First-principles data

optB88-vdW//rev-vdW-DF2 gives OH on Rh(100) (remark: the same calculation in rev-vdW-DF2 missed its lab check) a ΔE_form (ref. H₂O(g) and H₂(g)) of -0.36 eV.
r²SCAN gives H_i near the Si₃N₄/GaN(1-100) interface (0.0 Å into the GaN from interface 2, bonded to 1 N at charge +1, bonded to 1 Si at charge -1, Fermi level at the VBM of GaN, against H2 molecules) (remark: one site in one model; its depth differs with its charge; not checked against measurements) a defect formation energy in charge state +1 of -2.08 eV and a defect formation energy in charge state -1 of 3.64 eV.
HISS gives N on O's site near the interface of SiO2 on Si(001) (0.3 Å into the Si from interface 2, at a site bonded to 2 Si, Fermi level at the VBM of Si, against N2 molecules and O2 molecules) (remark: one site in one model; includes a wider rearrangement of the stack; its depth differs with its charge; not checked against measurements) a defect formation energy in charge state +1 of 4.21 eV.
HISS predicts that a near-interface Si vacancy, SiO₂ on the polar faces of 4H SiC, model no. 3 (5.8 Å into the 4H-SiC from interface 1, the Si face, (0001), of 4H-SiC against SiO2, at a site bonded to 4 C, Fermi level at the VBM of 4H-SiC, against Si) (remark: one site in one model; the defect moves or rebonds away from this site; not checked against measurements) has a defect formation energy in charge state +2 of 3.80 eV and a defect formation energy in charge state 0 of 7.68 eV.
optB88-vdW//rev-vdW-DF2 predicts that SiHCl₂ on Si-terminated tetragonal MoSi₂(112) in the presence of preadsorbed iodine (5.6 × 10¹⁴ atoms/cm²) (surface cell area 1.24 nm²) (remark: the same calculation in rev-vdW-DF2 missed its lab check on clean surfaces; the surface itself rearranges; the layer rearranges into a higher form than its reference, and a lower one may exist; the search may have missed a lower arrangement of the layer) has a ΔEf (vs. HCl(g), SiH₄(g), H₂(g)) of -1.63 eV.
RPBE//rev-vdW-DF2 gives Ru(cyclo[CCHCHCHCHCH]) adsorbed on Al/Ru-terminated RuAl(110) (remark: the same calculation in rev-vdW-DF2 missed its lab check; an adsorbate's ring lies on the surface, and has nearly left its metal) a formation energy relative to Ru(s), CH₄(g) and H₂(g) of 8.02 eV.
r²SCAN+rVV10//rev-vdW-DF2 predicts that CH₃C(C)C(C)CH₃ adsorbed on Ru/Si-terminated CsCl-type RuSi(110) precovered with 14.4 Si per nm² (surface cell area 0.97 nm²) (remark: the same calculation in rev-vdW-DF2 missed its lab check on clean surfaces; the surface itself rearranges; the layer rearranges into a higher form than its reference, and a lower one may exist) has a ΔE_form (ref. CH₄(g) and H₂(g)) of 6.57 eV and an adsorption energy penalty vs. the clean surface (positive = weaker binding) of -0.29 eV.
r²SCAN+rVV10//rev-vdW-DF2 gives CCHCHCHCHC on N/Ir(111) at an N precoverage of 3.9 atoms/nm² (surface cell area 1.03 nm²) (remark: the same calculation in rev-vdW-DF2 missed its lab check on clean surfaces; the layer rearranges into a higher form than its reference, and a lower one may exist) a ΔE_form (ref. CH₄(g) and H₂(g)) of 6.81 eV and an adsorption energy penalty vs. the clean surface (positive = weaker binding) of 1.05 eV.
HISS predicts that Sb on Si's site near the interface of pseudomorphic Si0.75Ge0.25 on Si(001) (2.1 Å into the Si0.75Ge0.25 from interface 1, at a site bonded to 4 Si, Fermi level at the VBM of Si0.75Ge0.25, against rhombohedral Sb and Si) (remark: one site in one model; not checked against measurements) has a defect formation energy in charge state +1 of 0.06 eV.
HISS gives O_i near the Al₂O₃/GaN(0001) interface (0.2 Å into the amorphous Al2O3 from interface 2, the N face, (000-1), of GaN against Al2O3, bonded to 3 Al at charge 0, bonded to 4 Al at charge -2, Fermi level at the VBM of GaN, against O2 molecules) (remark: one site in one model; its depth differs with its charge; not checked against measurements) a defect formation energy in charge state -2 of 4.51 eV.
HISS predicts that O interstitial near the Ge(001) interface with Al₂O₃ (6.7 Å into the Ge from interface 2, the lower (001) face of Ge against Al2O3, bonded to 2 Ge at charge 0, Fermi level at the VBM of Ge, against O2 molecules) (remark: one site in one model; not converged with the cell's size; not checked against measurements) has a defect formation energy in charge state 0 of -1.57 eV.
rev-vdW-DF2 gives AlH(CH3) adsorbed on Al/Ir-terminated IrAl(110) precovered with 7.8 Cl per nm² (1.02 nm² cell) (remark: this method missed its lab check on clean surfaces; the layer rearranges into a higher form than its reference, and a lower one may exist) an energy of formation from Al(s) and CH₄(g) of -1.55 eV.
HSE06 predicts that H_i in a-In-Ge-O (In:Ge = 5:1) (mean over sites, EF = E_CBM, vs. ½H₂) (remark: a learned potential made the glass; not checked against measurements; some of its traps are shallow in r2SCAN, and may ionise in a larger cell) has a formation energy in charge state -1 of 0.75 eV.
HISS predicts that interstitial O near the interface of HfO2/SiO2 on Si(001) (2.0 Å into the amorphous SiO2 from interface 2, the first interface of SiO2 with HfO2, bonded to 1 Hf + 1 Si at charge -2, Fermi level at the VBM of Si, against O2 molecules) (remark: one site in one model; not checked against measurements) has a defect formation energy in charge state -2 of -1.69 eV.
r²SCAN predicts that Al substituting for Ga near the pseudomorphic Al₀.₂₅Ga₀.₇₅N/GaN(0001) interface (3.6 Å into the GaN from interface 1, the Ga face, (0001), of GaN against Al0.25Ga0.75N, at a site bonded to 4 N, Fermi level at the VBM of GaN, against fcc Al and α-Ga) (remark: one site in one model; not checked against measurements) has a defect formation energy in charge state 0 of -1.92 eV.
r²SCAN+rVV10//rev-vdW-DF2 predicts that HCO on F/Mo(321) at an F precoverage of 10.8 atoms/nm² (surface cell area 1.11 nm²) (remark: the same calculation in rev-vdW-DF2 missed its lab check on clean surfaces; the layer rearranges into a higher form than its reference, and a lower one may exist) has a ΔEf (vs. CH₄(g), H₂O(g), H₂(g)) of 1.48 eV and an adsorption energy penalty vs. the clean surface (positive = weaker binding) of 1.27 eV.
r²SCAN gives As on Ga's site near the interface of Al2O3 on As-terminated GaAs(001) (2.5 Å into the GaAs from interface 2, the lower As-terminated (001) face of GaAs against Al2O3, at a site bonded to 4 As, Fermi level at the VBM of GaAs, against grey As and α-Ga) (remark: one site in one model; not checked against measurements) a defect formation energy in charge state +2 of 1.83 eV, a defect formation energy in charge state +1 of 1.70 eV and a defect formation energy in charge state 0 of 1.62 eV.
HSE06 gives N substituting for O near the interface of Al₂O₃ on Al₀.₂₅Ga₀.₇₅N(0001) (2.9 Å into the amorphous Al2O3 from interface 2, the N face, (000-1), of Al0.25Ga0.75N against Al2O3, at a site bonded to 3 Al, Fermi level at the VBM of Al0.25Ga0.75N, against N2 molecules and O2 molecules) (remark: one site in one model; not converged with the cell's size; its depth differs with its charge; not checked against measurements) a defect formation energy in charge state +2 of 3.58 eV.
HISS predicts that Mo on Al's site near the interface of amorphous Al2O3 on monolayer MoS2 (2.9 Å into the amorphous Al2O3 from interface 1, at a site bonded to 4 O, Fermi level at the VBM of monolayer MoS2, against bcc Mo and fcc Al) (remark: one site in one model; not converged with the cell's size; a hybrid's energy for a metal is a doubtful reference; not checked against measurements) has a defect formation energy in charge state +1 of 2.07 eV.
rev-vdW-DF2 predicts that SiH₃ adsorbed on the mixed nickel/silicon-terminated (111) face of NiSi already covered with 2.6 PF₃ species per square nanometer (surface cell area 1.16 nm²) (remark: this method missed its lab check on clean surfaces) has a ΔE_form (ref. SiH₄(g) and H₂(g)) of -0.90 eV and an adsorption energy penalty vs. the clean surface (positive = weaker binding) of -0.03 eV.
HSE06 predicts that oxygen interstitial close to the amorphous HfO₂/amorphous SiO₂ interface (1.0 Å into the amorphous HfO2 from interface 2, bonded to 2 Hf + 1 O at charge +2, bonded to 2 Hf + 1 Si at charge -2, Fermi level at the VBM of amorphous HfO2, against O2 molecules) (remark: one site in one model; not checked against measurements) has a defect formation energy in charge state +2 of -1.61 eV and a defect formation energy in charge state +1 of 0.02 eV.
HSE06 gives H_i in a-In-Sn-O (In:Sn = 1:1) (average of 3 sites surrounded by 2 In, Fermi energy at the CBM, chemical potential from ½H₂) (remark: a learned potential made the glass; not checked against measurements) a formation energy in charge state -1 (hydride configurations only for charge -1) of 1.69 eV.
HSE06 predicts that interstitial H near the interface of ZrO2/SiO2 on Si(001) (1.4 Å into the amorphous SiO2 from interface 2, the first interface of SiO2 with ZrO2, bonded to 1 O at charge +1, bonded to 3 Zr at charge -1, Fermi level at the VBM of Si, against H2 molecules) (remark: one site in one model; its depth differs with its charge; not checked against measurements) has a defect formation energy in charge state -1 of 1.59 eV.
rev-vdW-DF2 predicts that Ir(Me-amd)(CO) adsorbed on Si-terminated IrSi(011) (axes b < a < c) precovered with 15.3 Si per nm² (1.57 nm² cell, Me-amd: N,N'-dimethylacetamidinate) (remark: this method missed its lab check on clean surfaces; the surface itself rearranges; the layer is metastable) has an E_form (ref. Ir(s), CH₄(g), NH₃(g), H₂O(g), H₂(g)) of 3.47 eV and an adsorption energy penalty vs. the clean surface (positive = weaker binding) of -0.50 eV.
rev-vdW-DF2 predicts that Al(C₂H₅)₃F adsorbate on D0₂₃-type ZrAl₃(110), Al termination (remark: this method missed its lab check) has a formation energy relative to Al(s), CH₄(g), HF(g) and H₂(g) of 1.18 eV.
HSE06 predicts that oxygen interstitial close to the amorphous HfO₂/amorphous Al₂O₃ interface (on the amorphous Al₂O₃ side of interface 1 at 1.7 Å, 2 Al + 1 Hf neighbours in the +2 state and 3 Al in the -2 state, Fermi level at the valence-band maximum of amorphous HfO₂, isolated O₂ molecules as reservoir) (remark: one site in one model; the defect moves or rebonds away from this site; not checked against measurements) has a defect formation energy in charge state +2 of -1.18 eV.
r²SCAN+rVV10//rev-vdW-DF2 gives CH adsorbed on the mixed aluminum/rhodium-terminated (110) face of RhAl already covered with 5.9 Al(CH₃) species per square nanometer (surface cell area 1.01 nm²) (remark: the same calculation in rev-vdW-DF2 missed its lab check on clean surfaces; an adsorbed state may be short-lived) a ΔE_form (ref. CH₄(g) and H₂(g)) of 2.72 eV and an adsorption energy penalty vs. the clean surface (positive = weaker binding) of 0.89 eV.
r²SCAN gives O_i in a-In-Zn-O (In:Zn = 5:1) (site where it relaxes to a peroxide ion at charge 0, O bonded to In (2.19, 2.20, 2.64 Å) and its partner O to In (2.13, 2.29 Å), EF at the conduction band bottom, against ½O₂) (remark: a learned potential made the glass; not checked against measurements, and a related check on crystals missed; a single hole may be bound too weakly; one site in one model; a lower form of another sort isn't counted) a formation energy in charge state -1 of 0.38 eV.
rev-vdW-DF2 gives COOH adsorbed on Al/Cu-terminated θ-CuAl₂(101) (remark: this method missed its lab check) a ΔEf (vs. H₂O(g), CH₄(g), H₂(g)) of 1.31 eV.
r²SCAN predicts that O_i in a-Ga-Zn-O (Ga:Zn = 1:5) (site where it relaxes to a peroxide ion at charge 0, O bonded to Zn (2.02, 2.03, 2.10 Å) and its partner O to Zn (1.96, 2.16 Å), EF at the conduction band bottom, against ½O₂) (remark: a learned potential made the glass; not checked against measurements, and a related check on crystals missed; one site in one model) has a formation energy in charge state 0 of 0.67 eV.
r²SCAN+rVV10//rev-vdW-DF2 gives Si(CH₃)₃ on the (001) face of Al/Cu-terminated η2-CuAl in the b < c < a setting (remark: the same calculation in rev-vdW-DF2 missed its lab check) a ΔEf (vs. CH₄(g), SiH₄(g), H₂(g)) of 0.26 eV.
optB88-vdW//rev-vdW-DF2 gives Hf(NH3)I2 adsorbed on Hf/N-terminated HfN(100) (remark: the same calculation in rev-vdW-DF2 missed its lab check) a formation energy relative to Hf(s), HI(g), NH₃(g) and H₂(g) of -5.37 eV.